Calculated properties

Ba3 C3 N3 Rh1 [P6_3/m], B substituting for C (BC), 1/12 substitution; r2SCAN (remark: doubtful: the moment doesn't fit the electron count, so bands are partly filled on this k-mesh); total spin magnetic moment of the cell: 0.875 μB; highest spin magnetic moment among all atomic sites: 0.073 μB